- Pb₆S₅ (C2/m): PET-MAD-S 1.6 (machine-learned potential) E_f -0.52 eV per atom
- Sr₂Zn₄GeSi₃ (P-4m2), Al substitutional on Si (4-fold site), 1 in 12: PET-OMat-S (machine-learned potential) energy of substitution -0.21 eV
- Mg3Cd3S5Te (Cm), As substituting for S (site 3 of 5), 1 in 15: r²SCAN lattice constant a 15.62 Å, b-axis lattice constant 4.103 Å, c lattice constant 9.979 Å, ⟨d_NN⟩ (dopant site, 4-fold coordination) 2.587 Å, volume change per atom 0.672 %
- Hf₇ZrFe₂Ni₂As₄ (Cm): r²SCAN+rVV10 mean atomic volume 17.1 Å^3/atom
- YB6 (Pm-3m): HSE DOS within ~0.4 eV of E_F 0.111 states/eV per atom
- SrMn2F6 (C2/m), Zn substituting for Mn, 1 in 8: DD-RSH-CAM (remark: not the ground state) computed maximum gap around the Fermi energy 9.059 eV, computed HOMO-LUMO energy gap ΔE_HL 9.059 eV, total spin magnetic moment of the cell 35 μB, largest atomic spin magnetic moment 4.506 μB
- (10-10) Ca₂CdO₃ surface (P-3m1), 5.9 Å film: DFT-LDA (remark: doubtful: it includes the strain energy of another functional's geometry) specific surface energy 1.70 J/m²
- La₂CrFeB₈ (Amm2): PBEsol+DMFT largest paramagnetic-state d-shell local moment at long times 1.430 μB, highest instantaneous on-site magnetic moment of the d electrons 2.316 μB